rev-vdW-DF2 gives interstitial nitrogen just below the ruthenium (101̄1) surface (nitrogen overlayer of 4.5 atoms/nm² (3 per cell), most loosely bound atom at its most stable interstitial site within a depth of 2.15 Å, others left adsorbed) a maximum host-atom displacement induced by all N atoms in the cell of 0.88 Å and a substrate distortion energy E_dist per cell from all nitrogen atoms combined of 1.68 eV. LAK on r²SCAN geometries predicts that a Ga atom (bonded to 5 O at 1.89 to 2.06 Å) in a-In–Ga–Zn–O with cation ratio In:Ga:Zn = 1:4:1 (quenched, defect-free, sample ID 3) (remark: such values missed their lab check; a learned potential made the glass; the sign means little, as η is near 1) has a ⁷¹Ga NMR quadrupolar coupling parameter C_Q of -12.6 MHz. r²SCAN ΔSCF gives a Ga atom (neighbours O at 1.81, 1.83, 1.89 and 1.92 Å; nearest metal Ga at 2.72 Å; 3.09 Å from the defect) at interstitial H (charge +1; as a hydroxyl; nearest metals Zn at 2.3 Å, Ga at 2.4 Å, Zn at 2.8 Å, Ga at 3.0 Å and Ga at 3.1 Å) in amorphous gallium-zinc oxide (2:1 Ga:Zn) (remark: not checked against measurements; a learned potential made the glass; without the cell's charged background, about 0.2 eV higher per unit of positive charge) a Ga 2p binding energy relative to the average for gallium in the defect-free film of 0.72 eV. DFT (r2SCAN) predicts that chlorine segregated at the Cu(111)∥W(110) coincidence interface (areal solute density 1/1.11 nm⁻², commensurate 10:8 surface cells, θ = 5.3°, ε(W) = -0.3%, -2.3%) (remark: not checked against measurements; an idealized interface, with no sites tried inside the W) has a solute binding energy at the most stable site relative to a substitutional site in bulk Cu, negative if bound of -0.20 eV. DFT (r2SCAN) predicts that S on C's site with added H near the SiO₂/4H-SiC(112̄0) interface (Δz = 2.2 Å into 4H-SiC from interface 1) (remark: one site in one model; this method missed its lab check) has a C–H bond length in charge state +1 of 1.082 Å, a harmonic-approximation C-H stretch wavenumber ν̃ at q = +1 of 3131 1/cm, an anharmonic C-H stretch LVM frequency, charge state +1 of 3008 1/cm, a harmonic C–deuterium stretch wavenumber, q = +1 of 2299 1/cm and an anharmonic C-D stretch wavenumber at charge state +1 of 2232 1/cm. ωB97M-V/SMD//B3LYP-D4 gives the aqueous cleavage of the Si-N bond of SiF3-NHSiF3 (a cluster model of silicon nitride) by acid hydrolysis with H3O⁺ (3 further explicit waters, etchant at 1 mol/L, associative path) (remark: this method missed its lab check; in ωB97M-V/SMD it lies below a neighboring minimum, so is no barrier from that side; probably too high, as the hydronium must stay beside the bond) a relative Gibbs energy of TS2 (hydrogen transfer, 25 °C, separated reactants as zero) of 37.2 kJ mol⁻¹. ωB97X-D3(BJ) gives the product adduct in the gas-phase ligand-exchange reaction of ZrCl₄ with Ga(CH₃)₃ to give Zr(CH₃)Cl₃ and Ga(CH₃)₂Cl (total electron spin 0) an entropy change from the isolated reactants at 298 K and 1 bar of -149.5 J/(mol K), a r_Cl–Ga (extra reactant–reactant bond) of 2.39 Å, a Mayer bond order (MBO) of the additional Cl–Ga bond linking the reactants of 0.45 and a Hirshfeld charge of the first reactant fragment of -0.07 e. r²SCAN molecular dynamics predicts that the recoil ejection of B from the surface of substrate-free single-layer h-BN (velocity given to the outermost B atom at 50° from the outward normal, random unshadowed azimuth, B-N bonds to the surface: 3, 4.06 nm² cell, T = 0 K) (remark: it probably has to squeeze past another atom) has a threshold recoil energy of 19.9 eV and an Eth(recoil)/E_removal(frozen atoms) of 1.18. B3LYP-D4/C-PCM gives the TS of H₃O⁺-assisted aqueous acid hydrolysis of the Sc–O bond in the Sc(OH)₂(H₂O)–OSc(OH)₂(H₂O) cluster model of Sc₂O₃ (3 further explicit waters, etchant at 1 mol/L, hydrolysis; at this point: Sc-O breaks) a magnitude of the imaginary frequency ν‡ of 80 1/cm. B3LYP-D4/C-PCM gives the first intermediate in the aqueous cleavage of the Si-C bond of SiF3-CH2OH (a cluster model of a low-k film, as made or after a plasma) by HF2⁻ (3 further explicit waters, etchant at 1 mol/L, associative path; at this point: adduct) a r(Si–C_leaving) of 1.887 Å. LAK on r²SCAN geometries gives a Zn atom (bonded to 4 O; 3.76 Å from the defect) at interstitial H (charge -1; as H on metal; nearest metals Zn at 1.6 Å, Ga at 1.8 Å, In at 2.8 Å, In at 3.1 Å and In at 3.3 Å) in a-In–Ga–Zn–O with cation ratio In:Ga:Zn = 2:1:2 (remark: such values missed their lab check; a learned potential made the glass; usually not the lowest form at this charge) a ⁶⁷Zn C_Q of 22.8 MHz. HISS predicts that interstitial O near the interface of amorphous Al2O3 on amorphous In3GaZn2O8 (2.3 Å into the amorphous Al2O3 from interface 1, bonded to 2 O at charge +2, bonded to 1 Al + 1 In + 1 Zn at charge -2) (remark: one site in one model; the defect moves or rebonds away from this site; not converged with the cell's size; its depth differs with its charge; the same calculation in HSE06 missed its lab check) has an effective Hubbard correlation energy U of the defect at charge +1 of 0.59 eV.